Calculated properties

formula & space group & case & method & remark & electron effective mass [m_e] \\
\hline
ordered In₀.₅Ga₀.₅Se & Cm & - & PBE+D3(BJ) & - & 0.09 \\
WMo3S5Se3 & Pm & - & DFT (LDA) & doubtful & 0.66 \\
2H-WTe₂ & P6₃/mmc & - & optB88-vdW & - & 0.44 \\
Hf₃S₅Te & R3 & - & PBE+D3(BJ) & - & 0.52 \\
WMoS2Se2 & Pm & sheet, 2 layers & GLLB-SC & - & 0.45 \\
Ga₁₀AlInP₁₀As₂ & P1 & - & DFT-PBEsol & - & 0.23 \\
ordered Zn₀.₅Cd₀.₅Al₂O₄ & F-43m & - & DFT-PBE & - & 0.31 \\
LuSiGeNbO₈ & I-4m2 & - & DFT-r2SCAN & - & 2.58 \\
HfO2 & P42/nmc & - & DFT-PBEsol & - & 0.84 \\
ordered Hf₀.₂₅Zr₀.₇₅S₂ & P1 & - & DFT-PBE & - & 0.73 \\
ordered Hf₀.₅Zr₀.₅SnS₄ & C222 & - & DFT-r2SCAN & - & 0.60 \\
InGa₅Te₆ & Cm & - & optB88-vdW & - & 0.18 \\
ZrAsBr & P3m1 & ultrathin sheet, 2-layer-thick film & optB88-vdW & doubtful & 1.80 \\
ordered Sn₀.₀₆₂₅Ge₀.₀₆₂₅Si₀.₈₇₅ & Amm2 & - & revPBE & doubtful & 0.31 \\
PbSe & Cmcm & ultrathin sheet, 2-layer-thick film & rev-vdW-DF2 & doubtful & 0.12 \\
CsLaCdN₂ & Cmc2₁ & - & DFT-PBE & - & 0.27 \\
CsPbBr₂Cl & P4/mmm & - & DFT-PBEsol & - & 0.19 \\
ZrSiGeO₆ & P2 & - & revPBE & - & 1.00 \\
Y₃Sc₂InN₆ & Cm & - & TPSS & - & 0.24 \\
BiSbS₃ & Cm & ultrathin sheet, 2-layer-thick film & DFT-r2SCAN & - & 0.32 \\
Al6As2PSb3 & Cm & - & DFT-PBE & - & 0.11 \\
brucite-type H₂NiO₂ & - & ultrathin sheet, 2-layer-thick film & r2SCAN+rVV10 & - & 0.72 \\
ordered Ga₀.₅Al₀.₅Sb₀.₅As₀.₅ & I2₁2₁2₁ & - & PBEsol+D3 & - & 0.04 \\
YScTa₂O₈ & P2 & - & DFT-PBEsol & doubtful & 1.71 \\